Computed values

According to r2SCAN molecular dynamics, one impact of a neutral 25 eV He atom on bare W(100) (incident along the normal, on a line that passes 1.86 Å from W at the top and 1.91 Å from W at the top, slab at 0 K) (remark: not checked against measurements; one trajectory, not a mean) has a relaxed depth d of the He that remains, measured down from the host's highest atom of 5.4 Å, a distance from the He that stays to the nearest W atom (after relaxing) of 1.91 Å and a post-relaxation number of broken bonds between the remaining slab atoms of 0.00.